First-principles data

HSE06 hybrid DFT predicts that interstitial O in the near-interface region of the Al2O3/Al0.25Ga0.75N(0001) system (0.9 Å into the amorphous Al2O3 from interface 1, the Ga face, (0001), of Al0.25Ga0.75N against Al2O3, bonded to 3 Al at charge +1, bonded to 3 Al at charge -2) (remark: one site in one model; a metastable level; the defect moves or rebonds away from this site; this method missed its lab check) has a 0/-1 CTL relative to the Al0.25Ga0.75N VBM of 2.04 eV, an E_CBM(Al0.25Ga0.75N) − ε(0/-1) of 1.67 eV, an Et − Ev (0/-1), a-Al2O3 of 2.34 eV and a conduction band minimum of amorphous Al2O3 minus the (0/-1) charge transition level of 3.09 eV.
HISS gives interstitial H near Si3N4-covered polar faces of Al0.25Ga0.75N (5.7 Å into the amorphous Si3N4 from interface 2, the N face, (000-1), of Al0.25Ga0.75N against Si3N4, bonded to 1 N at charge +1, bonded to 1 Si at charge -1) (remark: one site in one model; the defect moves or rebonds away from this site; its depth differs with its charge; the same calculation in HSE06 missed its lab check) a +1/-1 CTL relative to the Al0.25Ga0.75N VBM of 2.95 eV.
HISS predicts that nitrogen on the oxygen site near the interface of SiO2 on polar-face Al0.25Ga0.75N (1.2 Å into the amorphous SiO2 from interface 2, the N face, (000-1), of Al0.25Ga0.75N against SiO2, at a site bonded to 2 Si) (remark: one site in one model; one charge is only metastable; includes a wider rearrangement of the stack; not converged with the cell's size; the same calculation in HSE06 missed its lab check) has a +3/+2 CTL relative to the Al0.25Ga0.75N VBM of -0.40 eV.
HSE06 hybrid DFT predicts that an Al vacancy near the interface of pseudomorphic Al0.25Ga0.75N on GaN(0001) (6.1 Å into the Al0.25Ga0.75N from interface 2, the N face, (000-1), of GaN against Al0.25Ga0.75N, at a site bonded to 4 N) (remark: one site in one model; this method missed its lab check) has a -1/-2 CTL relative to the Al0.25Ga0.75N VBM of 2.01 eV, an E_CBM(Al0.25Ga0.75N) − ε(-1/-2) of 1.70 eV, a -2/-3 CTL relative to the GaN VBM of 2.05 eV, an E_CBM(GaN) − ε(-2/-3) of 1.16 eV, a -2/-3 CTL relative to the Al0.25Ga0.75N VBM of 2.32 eV and an E_CBM(Al0.25Ga0.75N) − ε(-2/-3) of 1.39 eV.